* ordered Cd₀.₅Zn₀.₅Al₂O₄ (R3m, no. 160): optPBE-vdW average electron effective mass 0.32 m₀
* ordered BeS₀.₂Te₀.₈ (Imm2, no. 44): GGA-PBEsol average electron effective mass 0.37 m₀
* Sn2Pb3Se6 (C2): HSE03 average electron effective mass 0.41 m₀
* YGaO₂S (P4mm, no. 99): LDA average electron effective mass 0.25 m₀
* MgBiS₂Br (C2/m, no. 12): MS-B86bl average electron effective mass 0.44 m₀
* MgZnGeO₄ (Imma, no. 74): GGA-PBEsol average electron effective mass 0.27 m₀
* MgB₂C₂ (I4/mcm, no. 140): GGA-PBEsol average electron effective mass 0.27 m₀
* AlNbO₄ (Cmmm, no. 65): GGA-PBEsol average electron effective mass 0.84 m₀
* Rb2SnF2Cl4 (C2/m): r2SCAN+SOC average electron effective mass 0.73 m₀
* RbNa₂CuS₂ (I4/mmm, no. 139): v2-sregTM average electron effective mass 0.39 m₀
* Ga7P2As4Sb (R3m): r²SCAN (remark: doubtful: the gap is so narrow that the bands may be inverted) average electron effective mass 0.09 m₀
* K₂CaCdP₂ (P-4m2, no. 115): r²SCAN average electron effective mass 0.18 m₀
* Ca2C3 (Pnnm): r²SCAN average electron effective mass 0.71 m₀
* SnTaSbO6 (C2): r²SCAN average electron effective mass 0.46 m₀
* YAuO₂ (R-3m, no. 166): SCAN+rVV10 average electron effective mass 0.37 m₀
* ScSbO₄ (Cmmm, no. 65): GGA-PBEsol average electron effective mass 0.34 m₀
* ThOsH₆ (R-3m, no. 166): GGA-PBEsol average electron effective mass 0.65 m₀
* YZnPS (R-3m, no. 166): r2SCAN+D3(BJ) average electron effective mass 0.38 m₀
* NaSrSb (F-43m, no. 216): GGA-PBEsol average electron effective mass 0.18 m₀
* ScNaF₄ (P4/mmm, no. 123): r²SCAN average electron effective mass 3.11 m₀
* ordered In₀.₅Al₀.₅Se (C2/c, no. 15): r²SCAN average electron effective mass 0.26 m₀
* BeCdGe2As4 (I-4): mBJ average electron effective mass 0.25 m₀
* BaPtF₆ (R-3m, no. 166): LDA average electron effective mass 1.35 m₀
* ordered AlAs₀.₅Sb₀.₅ (P-4m2, no. 115): GGA-PBEsol average electron effective mass 0.13 m₀
* ordered Ga₀.₈Al₀.₂P₀.₄As₀.₆ (R3m, no. 160): LDA average electron effective mass 0.06 m₀
* RbKCaH4 (I4mm): revTPSS (remark: doubtful) average electron effective mass 0.84 m₀
* Rb₂MgGeTe₄ (I-42m, no. 121): r²SCAN average electron effective mass 0.43 m₀
* Ag2B2Te2SSe (C2): MGGAC average electron effective mass 0.32 m₀
* Ba₂La₄S₇O (R3m, no. 160): r2SCAN+D4 average electron effective mass 0.71 m₀
* ordered Mg₀.₅Cd₁.₅GeO₄ (R-3m, no. 166): TASK average electron effective mass 0.28 m₀
* Rb₂K₂HgP₂ (R-3m, no. 166): BLYP average electron effective mass 0.28 m₀
* RbCdInBr₆ (P312, no. 149): GGA-PBEsol average electron effective mass 0.49 m₀